EtOH adsorbed on bare α-quartz SiO2(0001), closed by siloxane bridges, coverage 0.70 per nm², intact
functional: RPA+rSE@PBEsol//r2SCAN+rVV10
remark: not checked against measurements
adsorption energy (negative if bound): -0.27 eV